When a V atom (in Cl2OV; bonded to O and 2 Cl, and to 3 O of the surface) of the adsorbed product of the step O-H* + VOCl3 → O-VOCl2* + HCl on α-Al2O3 (0001) (hydroxylated, bridging OH: 15.3 nm⁻²) (surface coverage 0.73 nm⁻²) is calculated with PBEsol ΔSCF on r²SCAN+rVV10 geometries (remark: not checked against measurements; the product may have lower forms; less sure, as electrons probably drifted into a level that the hole pulls down; less sure for a transition metal in a compound), the shift in vanadium 2p3/2 binding energy from that of vanadium bonded to O and 3 Cl in VOCl3 vapour is -3.36 eV. When a V atom (in C6H18N3V; bonded to 3 N, and to O of the surface) of the adsorbed product of the step O-H* + V(NMe2)4 → O-V(NMe2)3* + HNMe2 on (101)-oriented α-cristobalite SiO2 with a single-silanol surface concentration of 4.9 × 10¹⁴ cm⁻² (surface coverage 0.61 nm⁻²) is calculated with PBEsol ΔSCF on r²SCAN+rVV10 geometries (remark: not checked against measurements; the product may have lower forms; about the mean of a spin-split line; less sure for a transition metal in a compound), the shift in vanadium 2p3/2 binding energy from that of vanadium bonded to O and 3 Cl in VOCl3 vapour is -4.05 eV.